DFT results

Within r2SCAN, the point defect V_Mg (q = 0) in double perovskite WMgSr₂O₆ in I4/m (calculated in a cell of 40 atoms) is found to have a mean outward relaxation of the nearest neighbours around the defect of 0.063 angstrom and a largest host-atom relaxation distance of 0.123 angstrom.
Within PBE, the point defect V_Zn (q = 0) in tetragonal ZnPtY₂ in P4/mmm (calculated in a cell of 32 atoms) is found to have a mean outward relaxation of the nearest neighbours around the defect of -0.007 angstrom and a largest host-atom relaxation distance of 0.033 angstrom.
The point defect V_N (q = 0) (site 2 of 4) in orthorhombic TiZr₂HfN₄ in Pmm2 (calculated in a cell of 32 atoms) was studied in r2SCAN, where its mean outward relaxation of the nearest neighbours around the defect equals 0.029 angstrom and its largest host-atom relaxation distance equals 0.073 angstrom.
The point defect V_Zr (q = 0) (site 5 of 5) in trigonal ZrSc in P3m1 (calculated in a cell of 40 atoms) was studied in PBE, where its mean outward relaxation of the nearest neighbours around the defect equals -0.044 angstrom and its largest host-atom relaxation distance equals 0.154 angstrom.
Within r2SCAN, the point defect V_O (q = 0) in alpha-cristobalite SiO₂ in P4₁2₁2 (calculated in a cell of 24 atoms) is found to have a mean outward relaxation of the nearest neighbours around the defect of -0.292 angstrom and a largest host-atom relaxation distance of 0.885 angstrom.
Within r2SCAN, the point defect v_Ta (q = 0) (12-fold site) in monoclinic V₃Ta₃B₄ in P2/m (calculated in a cell of 30 atoms) is found to have a mean outward relaxation of the nearest neighbours around the defect of -0.018 angstrom and a largest host-atom relaxation distance of 0.087 angstrom.
Within PBE, the point defect V_F (q = 0) (2-fold site) in orthorhombic ordered Mg₀.₅Hg₀.₅F₂ in Cmmm (in-plane biaxial strain of -0.8%, (100)-oriented ({110} in the tetragonal setting), supercell size 24 atoms) is found to have a mean outward relaxation of the nearest neighbours around the defect of 0.200 angstrom and a largest host-atom relaxation distance of 0.866 angstrom.
Within PBE, a neutral Si vacancy in orthorhombic PtSi in Pnma (32-atom cell) is found to have a mean outward relaxation of the nearest neighbours around the defect of -0.002 angstrom and a largest host-atom relaxation distance of 0.160 angstrom.
Within LDA, the point defect V_Sb (q = 0) (site 1 of 5) in trigonal Al₃Ga₃PSb₅ in P3m1 (calculated in a cell of 36 atoms) is found to have a mean outward relaxation of the nearest neighbours around the defect of -0.574 angstrom and a largest host-atom relaxation distance of 0.985 angstrom.
Within PBE, the point defect V_O (q = 0) (next to 2 Sc) in tetragonal TaScBa₂O₆ in P4/mmm (calculated in a cell of 30 atoms) is found to have a mean outward relaxation of the nearest neighbours around the defect of 0.093 angstrom and a largest host-atom relaxation distance of 0.191 angstrom.
The point defect Te_In (q = 0) (6-fold site) in cubic In₃Te₄ in Fd3̄m (calculated in a cell of 28 atoms) was studied in r2SCAN, where its mean outward relaxation of the nearest neighbours around the defect equals 0.069 angstrom and its largest host-atom relaxation distance equals 0.090 angstrom.
A neutral As-on-In antisite (site 1 of 5) in In5AlAs6 in Cm (36-atom cell) was studied in PBEsol, where its mean outward relaxation of the nearest neighbours around the defect equals -0.026 angstrom and its largest host-atom relaxation distance equals 0.034 angstrom.
The point defect Fe_Mn (q = 0) in Heusler AlFe₂Mn in Fm3̄m (calculated in a cell of 32 atoms) was studied in PBE, where its mean outward relaxation of the nearest neighbours around the defect equals -0.004 angstrom and its largest host-atom relaxation distance equals 0.004 angstrom.
The point defect V_Nb (q = 0) (site 2 of 2) in monoclinic Nb₂YLaO₈ in C2 (calculated in a cell of 24 atoms) was studied in PBEsol, where its mean outward relaxation of the nearest neighbours around the defect equals 0.321 angstrom and its largest host-atom relaxation distance equals 0.453 angstrom.
Within PBE, the point defect Pb_Sn (q = 0) in orthorhombic Sn₂PbBaO₆ in Amm2 (calculated in a cell of 30 atoms) is found to have a mean outward relaxation of the nearest neighbours around the defect of 0.073 angstrom and a largest host-atom relaxation distance of 0.280 angstrom.
Within PBEsol, a neutral P vacancy (next to 4 In) in In4AlP3As2 in Cm (30-atom cell) is found to have a mean outward relaxation of the nearest neighbours around the defect of -0.326 angstrom and a largest host-atom relaxation distance of 0.613 angstrom.
The point defect Ga_Co (q = 0) in Heusler GaMnCo₂ in Fm3̄m (calculated in a cell of 32 atoms) was studied in PBE, where its mean outward relaxation of the nearest neighbours around the defect equals 0.064 angstrom and its largest host-atom relaxation distance equals 0.090 angstrom.
Within PBE+D3(BJ), the point defect Zr_Hf (q = 0) (next to 5 S and 1 Se) in monoclinic ZrHf₃S₅Se₃ in Cm (calculated in a cell of 24 atoms) is found to have a mean outward relaxation of the nearest neighbours around the defect of 0.015 angstrom and a largest host-atom relaxation distance of 0.019 angstrom.
Within r²SCAN+rVV10, a neutral W vacancy (site 2 of 2) in NbW2MoSe8 in Pmm2 (24-atom cell) is found to have a mean outward relaxation of the nearest neighbours around the defect of 0.005 angstrom and a largest host-atom relaxation distance of 0.070 angstrom.
The point defect V_Pb (q = 0) in B1 PbS (calculated in a cell of 32 atoms) was studied in PBEsol, where its mean outward relaxation of the nearest neighbours around the defect equals 0.054 angstrom and its largest host-atom relaxation distance equals 0.075 angstrom.
Within LDA, the point defect Cd_Te (q = 0) in zinc-blende CdTe in F4̄3m (calculated in a cell of 32 atoms) is found to have a mean outward relaxation of the nearest neighbours around the defect of 0.002 angstrom and a largest host-atom relaxation distance of 0.011 angstrom.
The point defect V_O (q = 0) (site 6 of 6) in triclinic AlGaO₃ in P1 (calculated in a cell of 30 atoms) was studied in PBEsol, where its mean outward relaxation of the nearest neighbours around the defect equals -0.058 angstrom and its largest host-atom relaxation distance equals 0.422 angstrom.
Within PBEsol, the point defect V_Ni (q = 0) in orthorhombic NiMnF₄ in Cmmm (calculated in a cell of 24 atoms) is found to have a mean outward relaxation of the nearest neighbours around the defect of 0.215 angstrom and a largest host-atom relaxation distance of 0.239 angstrom.
The point defect V_Ni (q = 0) (site 1 of 2) in orthorhombic SnNi₃ in Pmmn (calculated in a cell of 32 atoms) was studied in PBEsol, where its mean outward relaxation of the nearest neighbours around the defect equals -0.018 angstrom and its largest host-atom relaxation distance equals 0.125 angstrom.